{"formula": "In4PAsSb2", "sg": "Pmm2", "xc": "r²SCAN", "volume [Å³ per atom]": 31}
{"formula": "orthorhombic Nb₃V₂Ge", "sg": "Cmmm, No. 65", "xc": "PET-MAD-S 1.6 (machine-learned potential)", "bulk modulus [GPa]": 156}
{"formula": "cubic Cu₃SbS₄", "sg": "P-43m, No. 215", "case": "+2.4% uniaxial strain along [111]", "xc": "optB88-vdW", "density of states within about 0.2 eV of the Fermi level [states/eV per atom]": 0.425, "energy relative to the unstrained cell [meV/atom]": 2.543, "uniaxial stress, positive in tension [GPa]": 1.663}
{"formula": "monoclinic Zn₂HgSe₂Te", "sg": "Cm, No. 8", "xc": "HSE", "computed smallest direct gap [eV]": 0.323, "hole mass (harmonic mean over directions) [m_e]": 0.154}
{"formula": "AuCd2InS4", "sg": "I-42m", "xc": "r²SCAN", "formation energy [eV per atom]": -0.6}
{"formula": "rhombohedral Ga₇P₂As₄Sb", "sg": "R3m, No. 160", "xc": "PET-OMAD-S (machine-learned potential)", "lowest optical phonon at the zone centre (negative if imaginary) [cm⁻¹]": 30.74, "mean lattice thermal conductivity at 300 K [W/(m K)]": 15.70, "lattice thermal conductivity across the c axis at 300 K [W/(m K)]": 17.92, "lattice thermal conductivity along the c axis at 300 K [W/(m K)]": 11.26, "mean lattice thermal conductivity at 300 K with a single isotope of each element [W/(m K)]": 15.97}
{"formula": "V2AgCu", "sg": "P4mm", "xc": "HSE", "density of states within about 0.2 eV of the Fermi level [states/eV per atom]": 0.606, "mean Fermi velocity [10⁵ m/s]": 3.936}
{"formula": "tetragonal Zr₂AgAl", "sg": "P4/mmm, No. 123", "case": "+1.5% uniaxial strain along [110], other dimensions held", "xc": "EAM (force field)", "remark": "without LO-TO splitting", "highest zone-center phonon frequency [cm⁻¹]": 226}
{"formula": "tetragonal Hg₄SeTe₃", "sg": "I-42m, No. 121", "xc": "PET-OMAD-S (machine-learned potential)", "shear modulus (Hill average) [GPa]": 11.92, "Young's modulus (Hill average) [GPa]": 32.69, "elastic constant C11 [GPa]": 50.85, "elastic constant C12 [GPa]": 38.56, "elastic constant C13 [GPa]": 38.35, "elastic constant C33 [GPa]": 49.98}
{"formula": "AgInTe2", "sg": "I-42d", "case": "-1.6% biaxial strain in the (100) plane", "xc": "r²SCAN", "lowest optical phonon at the zone centre (negative if imaginary) [cm⁻¹]": 27.07}
{"formula": "Na5InO4", "sg": "C2/m", "xc": "MACE-MPA-0 (machine-learned potential)", "formation energy [eV per atom]": -1.4}
{"formula": "Ta10MoW", "sg": "C2/m", "case": "-1.5% biaxial strain in the (001) plane", "xc": "HSE", "volume [Å³ per atom]": 17}